Computed values

formula & system & method & remark & highest harmonic wavenumber of H [cm-1] & Bader charge of H [e] \\
\hline
H_O (one H on an O site) in amorphous In-Ga-Zn oxide with In:Ga:Zn = 2:3:1 & two H–Ga bonds (1.58 Å, 2.10 Å), first O neighbour of H at 2.48 Å, defect in the +1 charge state & r2SCAN meta-GGA & a learned potential made the glass; this method's wavenumbers just missed their lab check & 1818 & -0.44 \\
interstitial H in amorphous Ga-Zn oxide (Ga:Zn = 1:5) & charge -1, with H bonded to Zn at 1.63 Å, Zn at 1.69 Å, and 2.72 Å from the nearest O & r2SCAN meta-GGA & a learned potential made the glass; this method's wavenumbers just missed their lab check & 1673 & -0.45 \\
H_O (one H on an O site) in amorphous In-Sn-Zn oxide with In:Sn:Zn = 3:1:2 & two H–In bonds (1.97 Å, 2.15 Å), first O neighbour of H at 2.59 Å, defect in the +1 charge state & r2SCAN meta-GGA & a learned potential made the glass; this method's wavenumbers just missed their lab check & 1146 & -0.52 \\
an O vacancy holding one H in amorphous In-Ga-Zn oxide (In:Ga:Zn = 1:3:2) & charge -1, with H bonded to Zn at 1.67 Å, In at 1.82 Å, and 2.52 Å from the nearest O & r2SCAN meta-GGA & a learned potential made the glass; this method's wavenumbers just missed their lab check & 1610 & -0.43 \\
O vacancy holding one H in amorphous Ga-Zn oxide (Ga:Zn = 2:1) & charge state -1, H bonded to Ga (1.60 Å), closest O 2.46 Å away from H & r2SCAN meta-GGA & a learned potential made the glass; this method's wavenumbers just missed their lab check & 1716 & -0.45 \\
an O vacancy holding one H in amorphous In-Ga oxide (In:Ga = 3:1) & charge +1, with H bonded to Ga at 1.59 Å, and 2.67 Å from the nearest O & r2SCAN meta-GGA & a learned potential made the glass; this method's wavenumbers just missed their lab check & 1772 & -0.43 \\
H_O (one H on an O site) in amorphous In-Ga-Zn oxide with In:Ga:Zn = 4:2:3 & two H–Zn bonds (1.64 Å, 1.89 Å), first O neighbour of H at 2.58 Å, defect in the -1 charge state & r2SCAN meta-GGA & a learned potential made the glass; this method's wavenumbers just missed their lab check & 1470 & -0.48 \\
O vacancy holding one H in amorphous In-Zn oxide (In:Zn = 2:1) & defect charge +1, H bridging Zn and In at 1.70 and 1.93 Å respectively, H to nearest O 2.88 Å & r2SCAN meta-GGA & a learned potential made the glass; this method's wavenumbers just missed their lab check & 1443 & -0.43 \\
interstitial H in amorphous In-Ga-Zn oxide (In:Ga:Zn = 1:1:2) & charge -1, with H bonded to Zn at 1.66 Å, Zn at 1.83 Å, and 2.42 Å from the nearest O & r2SCAN meta-GGA & a learned potential made the glass; this method's wavenumbers just missed their lab check & 1382 & -0.44 \\
H_i in a-In-Ga-O (In:Ga = 1:5) & charge state -1, H bonded to Ga (1.61 Å), closest O 2.51 Å away from H & r2SCAN meta-GGA & a learned potential made the glass; this method's wavenumbers just missed their lab check & 1723 & -0.46 \\
H at an interstitial site in low-density amorphous InGaZnO$_{4}$, ρ = 4.75 g cm⁻³ & charge state -1, H bonded to Ga (1.54 Å), closest O 2.73 Å away from H & r2SCAN meta-GGA & a learned potential made the glass; this method's wavenumbers just missed their lab check & 2009 & -0.35 \\
H interstitial in amorphous In-Ga-Zn-O (In:Ga:Zn = 5:1:6) & two H–In bonds (1.77 Å, 1.90 Å), first O neighbour of H at 2.20 Å, defect in the -1 charge state & r2SCAN meta-GGA & a learned potential made the glass; this method's wavenumbers just missed their lab check & 1698 & -0.40 \\
O vacancy holding one H in amorphous In-Zn oxide (In:Zn = 1:3) & two H–Zn bonds (1.64 Å, 1.75 Å), first O neighbour of H at 2.64 Å, defect in the +1 charge state & r2SCAN meta-GGA & a learned potential made the glass; this method's wavenumbers just missed their lab check & 1477 & -0.41 \\
H interstitial in amorphous In-Ga-Zn-O (In:Ga:Zn = 2:1:2) & defect charge -1, H bridging Zn and In at 1.65 and 1.84 Å respectively, H to nearest O 2.43 Å & r2SCAN meta-GGA & a learned potential made the glass; this method's wavenumbers just missed their lab check & 1760 & -0.40 \\
H_i in a-In-Ga-O (In:Ga = 2:1) & two H–In bonds (1.78 Å, 2.00 Å), first O neighbour of H at 2.22 Å, defect in the -1 charge state & r2SCAN meta-GGA & a learned potential made the glass; this method's wavenumbers just missed their lab check & 1627 & -0.41 \\
O vacancy holding one H in amorphous In-Si oxide (In:Si = 5:1) & charge state q = +1, H with one Si neighbor at 1.53 Å, In neighbors at 2.19 and 2.36 Å and the closest O 2.48 Å away & r2SCAN meta-GGA & a learned potential made the glass; this method's wavenumbers just missed their lab check & 1958 & -0.72 \\
interstitial H in amorphous In2O3 & charge -1, with H bonded to In at 1.90 Å, In at 2.02 Å, and 2.52 Å from the nearest O & r2SCAN meta-GGA & a learned potential made the glass; this method's wavenumbers just missed their lab check & 1278 & -0.47 \\
H interstitial in amorphous In-Ga-Zn-O (In:Ga:Zn = 1:1:4) & charge state -1, H bonded to Zn (1.59 Å), closest O 2.59 Å away from H & r2SCAN meta-GGA & a learned potential made the glass; this method's wavenumbers just missed their lab check & 1638 & -0.45 \\
H_O (one H on an O site) in amorphous In-Ga-Zn oxide with In:Ga:Zn = 1:3:6 & defect charge -1, H bridging Ga and Zn at 1.56 and 2.20 Å respectively, H to nearest O 2.50 Å & r2SCAN meta-GGA & a learned potential made the glass; this method's wavenumbers just missed their lab check & 1906 & -0.43 \\
H interstitial in amorphous In-Ga-Zn-O (In:Ga:Zn = 3:1:1) & two H–In bonds (1.87 Å, 1.94 Å), first O neighbour of H at 2.48 Å, defect in the -1 charge state & r2SCAN meta-GGA & a learned potential made the glass; this method's wavenumbers just missed their lab check & 1428 & -0.43 \\
H_O (one H on an O site) in amorphous In-Ga-Zn oxide with In:Ga:Zn = 1:4:1 & defect charge -1, H bridging Ga and Zn at 1.58 and 1.67 Å respectively, H to nearest O 2.27 Å & r2SCAN meta-GGA & a learned potential made the glass; this method's wavenumbers just missed their lab check & 2037 & -0.44 \\
H_i in a-In-Zn-O (In:Zn = 1:2) & charge state q = -1, H with one Zn neighbor at 1.83 Å, In neighbors at 1.89 and 2.28 Å and the closest O 2.41 Å away & r2SCAN meta-GGA & a learned potential made the glass; this method's wavenumbers just missed their lab check & 1352 & -0.47 \\
interstitial H in amorphous In-Zn oxide (In:Zn = 5:1) & charge -1, with H bonded to In at 1.86 Å, In at 2.03 Å, and 2.44 Å from the nearest O & r2SCAN meta-GGA & a learned potential made the glass; this method's wavenumbers just missed their lab check & 1393 & -0.43 \\
H_i in a-Ga-Zn-O (Ga:Zn = 5:1) & two H–Ga bonds (1.55 Å, 2.04 Å), first O neighbour of H at 2.40 Å, defect in the -1 charge state & r2SCAN meta-GGA & a learned potential made the glass; this method's wavenumbers just missed their lab check & 1965 & -0.37 \\